Simulation summary

When substitutional Ag on the Ir site in amorphous Ir45Ta55 (averaged over sites) is calculated with DFT-r2SCAN (remark: not checked against measurements; a learned potential made the glass; only 2 sites gave a value), the E_f of the substitutional defect relative to bulk Ag and bulk Ir is 2.01 eV.

When an O atom (bonded to 3 In and 1 Zn; 3.61 Å from the defect) at an O vacancy with one H 2.5 Å away (charge -1; as H on metal; the missing O was bonded to 4 In; the metals nearest to the vacant site are In at 1.6 Å, In at 1.9 Å, In at 2.4 Å, In at 2.6 Å and Zn at 3.6 Å) in In-Zn-O in the amorphous phase (In:Zn at. ratio 2:1) is calculated with DFT-r2SCAN (remark: such values missed their lab check; a learned potential made the glass; it may ionize in a larger cell; metals trap two of the electrons, and in HSE06 such forms are almost never as stable as charge +1), the ¹⁷O quadrupole coupling constant (C_Q) is -2.87 MHz and the electric field gradient asymmetry parameter is 0.50.

When inward N diffusion at Mo(100) (initial state: most stable subsurface site down to 2.15 Å, final state: most stable site 2.15–4.3 Å deep, moving atom: the most weakly adsorbed of 8 N per cell (10.1 nm⁻²), others remain adsorbed) is calculated with RPBE on rescaled rev-vdW-DF2 geometries (remark: not checked against measurements), the overall activation energy (no ZPE) is 1.70 eV.

When the band of the Hf-O stretch of O bonded to C and Hf (mixed with the skeletal bend at O bonded to C and Hf; one mode per cell) at the reacting site after the step O-HfCl3* + glycol → O-HfCl2(OCH2CH2OH)* + HCl (earlier: HfCl4 binds at O-H and loses Cl as HCl) on (101)-oriented alpha-cristobalite SiO2 with 4.9 Q3 Si-OH surface sites per nm² (1.6 nm² surface cell) is calculated with r2SCAN+rVV10 (remark: not checked against measurements; the product may have lower forms), the out-of-plane IR intensity per cell is 2.9 km/mol.

When the etch step Cl2(g) → Cl (on a further Ge) + Cl (on a further Si), with the surface's Si-Ge parted (the first reaction of Cl2 near the Si-Ge dimer bond of (*Ge)2(*GeH)SiH) on Si0.5Ge0.5(100)(2×1) with one H per dimer atom (near the site: one Ge atom starts bonded to H at 1.54, Si at 2.40, Si at 2.41, Si at 2.44 Å, 1.22 nm² cell) is calculated with r2SCAN+rVV10 (remark: not checked against measurements; one random arrangement of the alloy), the initial-state adsorption energy E_ads (negative values indicate binding) is -0.25 eV and the reaction energy relative to the separated reactants is -3.28 eV.

We ran RPBE-D3//r2SCAN+rVV10 on BCl3 on AlN(10-10) where each outermost Al holds one NH2 and each outermost N holds one H (undissociated, 1.08 molecules/nm²) (remark: not checked against measurements) and found that its electronic adsorption energy ΔE_ads, exothermic negative is -1.62 eV.

When perovskite CaTiO3 with 1 Zn for Ti and 1 O vacancy in 8 formula units (lowest arrangement found, stress-free, space group P1, pseudocubic axes a ≤ b ≤ c, single domain at 0 K and fixed strain) is calculated with r2SCAN+rVV10 with PBEsol's Born charges and ε∞ (remark: this method missed its lab check; the cell is polar, so this may be a frozen ferroelectric's response; r2SCAN+rVV10 overestimates undoped CaTiO3's permittivity), the lowest principal static dielectric constant is 104, the intermediate principal static dielectric constant is 124 and the highest principal value of the static permittivity tensor is 135.

We ran HSE06-D3(BJ)//r2SCAN+rVV10 on the reaction O-H* + SiH2Cl2 → O-SiH2Cl* + HCl (first ligand exchange) on hydroxylated wz-ZnO(10-10) surface bearing 3.0 terminal and 3.0 bridging OH plus 3.0 H2O per nm² (1.34 nm² supercell) (remark: r2SCAN+rVV10 missed its lab check on barriers; a higher saddle may lie on the way) and found that its activation barrier relative to the adsorbed state is 0.87 eV, its E_TS − E(separated reactants) is -0.25 eV, its reverse barrier from an intermediate is 1.09 eV and its overall kinetic barrier for reaction and desorption (largest cumulative climb between any state and a later one) is 0.89 eV.